Computed values

Formula  Symmetry  Theory  Calculated band-gap energy [eV]
Al₃As₃InN  Pmm2, orthorhombic  DFT-PBE  0.0